* 1T-VTe2, +2.25% shear strain between [1-100] and [11-20]: HSE12s net magnetic moment μ 0.56 μB per atom